Simulation summary

## Ba2GaAsTe5 in Pnma
r²SCAN+rVV10 results
single-crystal elastic constant C11: 52.5 GPa
single-crystal elastic constant C12: 11.0 GPa
single-crystal elastic constant C13: 12.6 GPa
single-crystal elastic constant C22: 45.5 GPa
single-crystal elastic constant C23: 23.9 GPa
single-crystal elastic constant C33: 40.5 GPa

## HfTiZn$_4$ in #47
DFT-r2SCAN results
single-crystal elastic constant C11: 170 GPa
single-crystal elastic constant C12: 70.8 GPa
single-crystal elastic constant C13: 76.0 GPa
single-crystal elastic constant C22: 235 GPa
single-crystal elastic constant C23: 61.5 GPa
single-crystal elastic constant C33: 226 GPa